First-principles data

ωB97X-D3(BJ) gives the saddle point of the gas-phase RuF5 + (CH3)2NNH2 → Ru(CH3N(CH3)NH)F4 + HF protolysis step (spin quartet) an absolute frequency of the imaginary mode of 551 cm-1, a total Hirshfeld charge of the reactant 1 fragment of -0.71 e and a net spin population on the first reactant fragment of 2.12.
ωB97X-D3(BJ) predicts that TS(Al(C2H5)3 + F → Al(CH3CH)(C2H5)2 + HF, gas-phase abstraction) (S = 1/2 pathway) has an absolute frequency of the imaginary mode of 175 cm-1, an Al–F bond length (additional bond between the reactants) of 2.22 Å, a Mayer bond order of the additional Al–F bond between the two reactants of 0.25, a total Hirshfeld charge of the reactant 1 fragment of 0.07 e and a net spin population on the first reactant fragment of 0.99.
ωB97X-D3(BJ) gives the transition state of the gas-phase oxidative addition Ru(dmbd)(CO)2 + PH3 → RuH(dmbd)(PH2)(CO)2 (singlet path, step 2 of 2; dmbd: 2,3-dimethylbutadiene) an absolute frequency of the imaginary mode of 226 cm-1 and a total Hirshfeld charge of the reactant 1 fragment of 0.17 e.
ωB97X-D3(BJ) gives the transition state of the gas-phase abstraction W(CH3)6 + NH2 → W(CH2)(CH3)5 + NH3 (doublet path) an absolute frequency of the imaginary mode of 1692 cm-1, a total Hirshfeld charge of the reactant 1 fragment of 0.05 e and a net spin population on the first reactant fragment of 0.45.
ωB97X-D3(BJ) gives the TS of the protolysis HfCl2I2(g) + HI(g) → HfClI3(g) + HCl(g) (singlet reaction channel) an absolute frequency of the imaginary mode of 474 cm-1 and a total Hirshfeld charge of the reactant 1 fragment of -0.06 e.
ωB97X-D3(BJ) predicts that the transition state of the gas-phase abstraction Ir(acac)(cod) + CH3 → Ir(CH3C(O)CHC(CH2)O)(cod) + CH4 (doublet path; acac: acetylacetonate, cod: 1,5-cyclooctadiene) has an absolute frequency of the imaginary mode of 1648 cm-1, a total Hirshfeld charge of the reactant 1 fragment of -0.02 e and a net spin population on the first reactant fragment of 0.45.
ωB97X-D3(BJ) gives the saddle point of the gas-phase IrF6 + (CH3)2NNH2 → Ir(CH3N(CH3)NH)F5 + HF protolysis step (spin quartet) an absolute frequency of the imaginary mode of 236 cm-1, a total Hirshfeld charge of the reactant 1 fragment of -0.47 e and a net spin population on the first reactant fragment of 2.10.
B3LYP-D4/C-PCM predicts that the TS for cleavage of the Nb-O bond of the Nb2O5 cluster model NbO(OH)2-ONbO(OH)2 by acid hydrolysis with aqueous H3O⁺ (3 further explicit waters, etchant at 1 mol/L, hydrolysis; at this point: Nb-O breaks) has an imaginary-mode frequency ν_i (magnitude) of 49 cm-1.
ωB97X-D3(BJ) gives the transition state of the gas-phase addition Nb((CH3)3CN)(N(CH3)2)3 + SiH2Cl2 → Nb(SiH2ClNC(CH3)3)(N(CH3)2)3Cl (singlet reaction channel) an absolute frequency of the imaginary mode of 47 cm-1 and a total Hirshfeld charge of the reactant 1 fragment of 0.47 e.
ωB97X-D3(BJ) predicts that the TS for the abstraction RuH2(PF3)4 + CH3 → RuH(PF3)4 + CH4 in the gas phase (S = 1/2 pathway) has an absolute frequency of the imaginary mode of 208 cm-1, a total Hirshfeld charge of the reactant 1 fragment of -0.02 e and a net spin population on the first reactant fragment of 0.19.
ωB97X-D3(BJ) predicts that the transition state of the gas-phase oxidative addition Rh(C2H4)2(acac) + SiH2Cl2 → RhH(SiHCl2)(C2H4)2(acac) (singlet path; acac: acetylacetonate) has an absolute frequency of the imaginary mode of 69 cm-1 and a total Hirshfeld charge of the reactant 1 fragment of 0.09 e.
ωB97X-D3(BJ) predicts that the gas-phase ligand-exchange TS for Ti(CH3)Cl3 + SiH2Cl2 → TiH(CH3)Cl2 + SiHCl3 (singlet reaction channel) has an absolute frequency of the imaginary mode of 136 cm-1, a Ti–Si bond length (additional bond between the reactants) of 3.29 Å, a Mayer bond order of the additional Ti–Si bond between the two reactants of 0.13 and a total Hirshfeld charge of the reactant 1 fragment of -0.03 e.
B3LYP-D4/C-PCM gives the second transition state in the aqueous cleavage of the Si-O bond of Si(OH)3-OAl(OH)2(H2O) (a cluster model of a silicate of Al) by water (helped by H3PO4) (3 further explicit waters, etchant at 1 mol/L, associative path; at this point: H transfer) an imaginary-mode frequency ν_i (magnitude) of 265 cm-1.
ωB97X-D3(BJ) gives the transition state of the gas-phase ligand exchange Rh(Me-amd)(CO)2 + Zn(C2H5)2 → Rh(C2H5)(CO)2 + Zn(Me-amd)(C2H5) (singlet path; Me-amd: N,N'-dimethylacetamidinate) an absolute frequency of the imaginary mode of 107 cm-1 and a total Hirshfeld charge of the reactant 1 fragment of 0.12 e.
ωB97X-D3(BJ) predicts that the transition state of the gas-phase protolysis Mo((CH3)3CN)2Cl2 + CH3OH → Mo((CH3)3CN)2(CH3O)Cl + HCl (singlet reaction channel) has an absolute frequency of the imaginary mode of 384 cm-1 and a total Hirshfeld charge of the reactant 1 fragment of 0.00 e.
ωB97X-D3(BJ) predicts that the transition state of the gas-phase silylation SiH(N(CH3)2)3 + Si2H6 → CH3N(CH3)SiH(SiH3)N(CH3)CH3 + SiH3N(CH3)2 (singlet reaction channel) has an absolute frequency of the imaginary mode of 149 cm-1 and a total Hirshfeld charge of the reactant 1 fragment of 0.29 e.
ωB97X-D3(BJ) predicts that the transition state of the gas-phase protolysis NiCl2 + HN(CH3)2 → Ni(N(CH3)2)Cl + HCl (triplet PES) has an absolute frequency of the imaginary mode of 226 cm-1, a total Hirshfeld charge of the reactant 1 fragment of -0.08 e and a net spin population on the first reactant fragment of 1.68.
ωB97X-D3(BJ) predicts that the TS of the protolysis MoCl5(g) + HBr(g) → MoBrCl4(g) + HCl(g) (S = 1/2 pathway) has an absolute frequency of the imaginary mode of 559 cm-1, a total Hirshfeld charge of the reactant 1 fragment of 0.01 e and a net spin population on the first reactant fragment of 0.98.
ωB97X-D3(BJ) gives the transition state of the gas-phase abstraction Ni(EtCp)2 + CH3 → Ni(cyclo[C(CH2CH2)CHCHCHCH])(EtCp) + CH4 (S = 1/2 pathway) (remark: spin-contaminated) an absolute frequency of the imaginary mode of 1826 cm-1, a total Hirshfeld charge of the reactant 1 fragment of 0.03 e and a net spin population on the first reactant fragment of 1.49.
ωB97X-D3(BJ) predicts that the TS of the protolysis GeH4(g) + HBr(g) → GeH3Br(g) + H2(g) (singlet reaction channel) has an absolute frequency of the imaginary mode of 915 cm-1, a Ge–H bond length (additional bond between the reactants) of 1.93 Å, a Mayer bond order of the additional Ge–H bond between the two reactants of 0.21 and a total Hirshfeld charge of the reactant 1 fragment of 0.31 e.
ωB97X-D3(BJ) predicts that the gas-phase ligand-exchange TS for SnCl4 + Ga(CH3)3 → Sn(CH3)Cl3 + Ga(CH3)2Cl (singlet reaction channel) has an absolute frequency of the imaginary mode of 88 cm-1 and a total Hirshfeld charge of the reactant 1 fragment of 0.02 e.
ωB97X-D3(BJ) gives the TS of the protolysis WCl6(g) + PH3(g) → W(PH2)Cl5(g) + HCl(g) (singlet reaction channel) an absolute frequency of the imaginary mode of 494 cm-1 and a total Hirshfeld charge of the reactant 1 fragment of -0.12 e.
ωB97X-D3(BJ) predicts that the transition structure for the gas-phase insertion reaction between RhH(CO)4 and SiHCl to give Rh(SiH2Cl)(CO)4 (singlet reaction channel) has an absolute frequency of the imaginary mode of 725 cm-1, a C–Si bond length (additional bond between the reactants) of 2.97 Å, a Mayer bond order of the additional C–Si bond between the two reactants of 0.18 and a total Hirshfeld charge of the reactant 1 fragment of 0.14 e.
ωB97X-D3(BJ) gives the TS for the abstraction RhH(CO)4 + NH2 → Rh(CO)4 + NH3 in the gas phase (S = 1/2 pathway) an absolute frequency of the imaginary mode of 83 cm-1, a total Hirshfeld charge of the reactant 1 fragment of 0.00 e and a net spin population on the first reactant fragment of 0.11.